According to HISS, the Al$_2$MgGeO$_6$ (001) surface (C2/c, No. 15) (10.0 Å film) has a theoretical VBM–CBM gap of 5.42 eV.